We ran PET-OMat-S (machine-learned potential) on Ag2YInTe4 [I-4, tetragonal] (superlattice period 1 + 1) and found that its volume is 36.4 Å³/atom.